DFT results

According to r2SCAN, InMg2Sc in Amm2, No. 38 has a plasma frequency of 3.84 eV, a rms Fermi velocity of 5.20 ×10⁵ m/s, a resistivity times mean free path of 18.5 ×10⁻¹⁶ Ω m², a lowest plasma frequency of 3.47 eV, a highest plasma frequency of 4.12 eV and a resistivity times mean free path along best axis of 16.4 ×10⁻¹⁶ Ω m².
According to r2SCAN, Ga4Zn3Ag in C2/m, No. 12 has a plasma frequency of 8.07 eV, a rms Fermi velocity of 12.0 ×10⁵ m/s, a resistivity times mean free path of 9.63 ×10⁻¹⁶ Ω m², a lowest plasma frequency of 5.89 eV, a highest plasma frequency of 9.44 eV and a resistivity times mean free path along best axis of 7.36 ×10⁻¹⁶ Ω m².
At the r2SCAN level, MnCu4Zn in C2/m shows a plasma frequency of 4.95 eV, a rms Fermi velocity of 6.56 ×10⁵ m/s, a resistivity times mean free path of 14.2 ×10⁻¹⁶ Ω m², a lowest plasma frequency of 4.42 eV, a highest plasma frequency of 5.82 eV and a resistivity times mean free path along best axis of 10.7 ×10⁻¹⁶ Ω m².
According to r2SCAN, Zn2Cu2Pd7 in C2/m, No. 12 has a plasma frequency of 3.74 eV, a rms Fermi velocity of 4.39 ×10⁵ m/s, a resistivity times mean free path of 16.9 ×10⁻¹⁶ Ω m², a lowest plasma frequency of 3.46 eV, a highest plasma frequency of 4.04 eV and a resistivity times mean free path along best axis of 14.8 ×10⁻¹⁶ Ω m².
At the r2SCAN level, Pd9BiSb2 in P4/mmm shows a plasma frequency of 4.22 eV, a rms Fermi velocity of 3.45 ×10⁵ m/s, a resistivity times mean free path of 11.2 ×10⁻¹⁶ Ω m², a lowest plasma frequency of 4.02 eV, a highest plasma frequency of 4.31 eV and a resistivity times mean free path along best axis of 10.8 ×10⁻¹⁶ Ω m².
At the r2SCAN level, Pt2Ge3 in P63/mmc, No. 194 shows a plasma frequency of 5.51 eV, a rms Fermi velocity of 7.92 ×10⁵ m/s, a resistivity times mean free path of 13.4 ×10⁻¹⁶ Ω m², a lowest plasma frequency of 4.48 eV, a highest plasma frequency of 5.96 eV and a resistivity times mean free path along best axis of 11.5 ×10⁻¹⁶ Ω m².
At the r2SCAN+rVV10 level, RhNiTe4 in C2/m, No. 12 shows a plasma frequency of 4.17 eV, a rms Fermi velocity of 6.71 ×10⁵ m/s, a resistivity times mean free path of 20.5 ×10⁻¹⁶ Ω m², a lowest plasma frequency of 3.31 eV, a highest plasma frequency of 4.61 eV and a resistivity times mean free path along best axis of 17.3 ×10⁻¹⁶ Ω m².
According to r2SCAN+rVV10, MoTa4Se10 in Cm, No. 8 has a plasma frequency of 1.18 eV, a rms Fermi velocity of 2.57 ×10⁵ m/s, a resistivity times mean free path of 102 ×10⁻¹⁶ Ω m², a lowest plasma frequency of 1.05 eV, a highest plasma frequency of 1.34 eV and a resistivity times mean free path along best axis of 88.1 ×10⁻¹⁶ Ω m².
At the r2SCAN level, DyCu4Au in F-43m shows a plasma frequency of 3.43 eV, a rms Fermi velocity of 3.56 ×10⁵ m/s and a resistivity times mean free path of 18.0 ×10⁻¹⁶ Ω m².
At the r2SCAN level, Al4Au8Sr in I4/mmm, No. 139 shows a plasma frequency of 5.28 eV, a rms Fermi velocity of 7.86 ×10⁵ m/s, a resistivity times mean free path of 14.5 ×10⁻¹⁶ Ω m², a lowest plasma frequency of 5.17 eV, a highest plasma frequency of 5.50 eV and a resistivity times mean free path along best axis of 13.3 ×10⁻¹⁶ Ω m².
At the r2SCAN level, GaNi3V2 in Cmmm, No. 65 shows a plasma frequency of 3.85 eV, a rms Fermi velocity of 3.34 ×10⁵ m/s, a resistivity times mean free path of 12.0 ×10⁻¹⁶ Ω m², a lowest plasma frequency of 2.73 eV, a highest plasma frequency of 5.15 eV and a resistivity times mean free path along best axis of 7.35 ×10⁻¹⁶ Ω m².
At the r2SCAN level, AgMg3Ba2 in R-3m, No. 166 shows a plasma frequency of 3.27 eV, a rms Fermi velocity of 3.73 ×10⁵ m/s, a resistivity times mean free path of 19.1 ×10⁻¹⁶ Ω m², a lowest plasma frequency of 3.16 eV, a highest plasma frequency of 3.48 eV and a resistivity times mean free path along best axis of 16.5 ×10⁻¹⁶ Ω m².
At the r2SCAN+rVV10 level, Ba2Pd in P63mc shows a plasma frequency of 2.12 eV, a rms Fermi velocity of 4.26 ×10⁵ m/s, a resistivity times mean free path of 47.3 ×10⁻¹⁶ Ω m², a lowest plasma frequency of 2.06 eV, a highest plasma frequency of 2.25 eV and a resistivity times mean free path along best axis of 40.9 ×10⁻¹⁶ Ω m².
According to r2SCAN, Pt7Mg12Sr2 in P-6, No. 174 has a plasma frequency of 3.87 eV, a rms Fermi velocity of 5.93 ×10⁵ m/s, a resistivity times mean free path of 20.8 ×10⁻¹⁶ Ω m², a lowest plasma frequency of 3.58 eV, a highest plasma frequency of 4.41 eV and a resistivity times mean free path along best axis of 15.8 ×10⁻¹⁶ Ω m².
At the r2SCAN+rVV10 level, BiCoLa3 in Pm-3m, No. 221 shows a plasma frequency of 2.62 eV, a rms Fermi velocity of 3.38 ×10⁵ m/s and a resistivity times mean free path of 28.0 ×10⁻¹⁶ Ω m².
According to r2SCAN, Fe22TiB6 in Fm-3m, No. 225 has a plasma frequency of 1.98 eV, a rms Fermi velocity of 1.80 ×10⁵ m/s, a resistivity times mean free path of 31.1 ×10⁻¹⁶ Ω m² and a spin polarisation of current of 55 %.
According to r2SCAN, CuYbSb in P63/mmc, No. 194 has a plasma frequency of 2.00 eV, a rms Fermi velocity of 3.99 ×10⁵ m/s, a resistivity times mean free path of 54.5 ×10⁻¹⁶ Ω m², a lowest plasma frequency of 1.00 eV, a highest plasma frequency of 2.34 eV and a resistivity times mean free path along best axis of 41.9 ×10⁻¹⁶ Ω m².
According to r2SCAN, InPd9La2 in Cmmm, No. 65 has a plasma frequency of 3.56 eV, a rms Fermi velocity of 4.55 ×10⁵ m/s, a resistivity times mean free path of 19.0 ×10⁻¹⁶ Ω m², a lowest plasma frequency of 3.13 eV, a highest plasma frequency of 3.96 eV and a resistivity times mean free path along best axis of 15.5 ×10⁻¹⁶ Ω m².
According to r2SCAN, Sn2ZnLu in P4/nmm, No. 129 has a plasma frequency of 5.55 eV, a rms Fermi velocity of 8.45 ×10⁵ m/s, a resistivity times mean free path of 14.3 ×10⁻¹⁶ Ω m², a lowest plasma frequency of 4.39 eV, a highest plasma frequency of 6.04 eV and a resistivity times mean free path along best axis of 12.5 ×10⁻¹⁶ Ω m².
According to r2SCAN, GaRh5Ca2P2 in P4/mbm, No. 127 has a plasma frequency of 3.27 eV, a rms Fermi velocity of 4.91 ×10⁵ m/s, a resistivity times mean free path of 23.3 ×10⁻¹⁶ Ω m², a lowest plasma frequency of 1.86 eV, a highest plasma frequency of 5.02 eV and a resistivity times mean free path along best axis of 10.4 ×10⁻¹⁶ Ω m².
According to r2SCAN, AgIr4La2Ge3 in P-4m2, No. 115 has a plasma frequency of 3.25 eV, a rms Fermi velocity of 4.02 ×10⁵ m/s, a resistivity times mean free path of 19.9 ×10⁻¹⁶ Ω m², a lowest plasma frequency of 2.37 eV, a highest plasma frequency of 3.61 eV and a resistivity times mean free path along best axis of 16.4 ×10⁻¹⁶ Ω m².
At the r2SCAN level, Sn3CuPd4Sr2 in P-4m2, No. 115 shows a plasma frequency of 4.76 eV, a rms Fermi velocity of 6.44 ×10⁵ m/s, a resistivity times mean free path of 14.3 ×10⁻¹⁶ Ω m², a lowest plasma frequency of 3.55 eV, a highest plasma frequency of 5.27 eV and a resistivity times mean free path along best axis of 11.6 ×10⁻¹⁶ Ω m².
At the r2SCAN level, Al2Pt5Pd5 in C2/m, No. 12 shows a plasma frequency of 4.40 eV, a rms Fermi velocity of 3.91 ×10⁵ m/s, a resistivity times mean free path of 11.3 ×10⁻¹⁶ Ω m², a lowest plasma frequency of 2.92 eV, a highest plasma frequency of 5.04 eV and a resistivity times mean free path along best axis of 9.14 ×10⁻¹⁶ Ω m².
According to r2SCAN, FeRh6B3 in Cm has a plasma frequency of 1.97 eV, a rms Fermi velocity of 1.61 ×10⁵ m/s, a resistivity times mean free path of 22.7 ×10⁻¹⁶ Ω m², a lowest plasma frequency of 1.79 eV, a highest plasma frequency of 2.10 eV and a resistivity times mean free path along best axis of 20.7 ×10⁻¹⁶ Ω m².